Computed values

monoclinic HfO2 (P21/c), Rh on Hf's site, charge +2, spin 3/2, about C1 symmetry, nucleus: O with 3 Hf at 2.16 to 2.21 Å, 2.85 Å from the atom with the most spin / DD-PBE0 on HSE06 geometries (remark: a lower, rearranged state exists) / ¹⁷O Fermi contact term: -15.3 MHz / ¹⁷O dipolar hyperfine coupling T (A∥ = a_iso + 2T): -39.3 MHz / ¹⁷O nuclear quadrupole coupling e²Qq/h: -12.5 MHz / Voronoi spin population of the atom: 0.760 electrons